[HSE06 on r2SCAN geometries] amorphous InGaZnO4, O atom (bonded to 1 In and 2 Ga; 3.06 Å from the defect) at an O vacancy (charge 0; the missing O was bonded to 3 In and 1 Ga; nearest metals In at 1.8 Å, In at 2.0 Å, In at 2.2 Å, Ga at 2.4 Å and Ga at 3.3 Å) (remark: such values missed their lab check; a learned potential made the glass): C_Q(¹⁷O) = 5.44 MHz